First-principles data

At the PBEsol level, As incorporated on the Se sublattice in Cu2 In1 S2 Se1 [Cc, #9] (1 of 6 replaced) shows a substitution energy of 1.02 eV.

At the LDA level, Cu incorporated on the Rh sublattice in Ga3 Rh2 Sr2 [C2/m, #12] (1 of 8 replaced) (remark: doubtful: it includes the strain energy of another functional's geometry) shows a substitution energy of 1.18 eV.